| Crystal | Space group | Theory | Remark | Highest optical phonon frequency at Γ [1/cm] |
|---|---|---|---|---|
| CdBe2Br6 | #25 | r²SCAN+rVV10 | without LO-TO splitting | 557 |
| TlC4N3 | R-3c | DFT-r2SCAN | without LO-TO splitting | 2268 |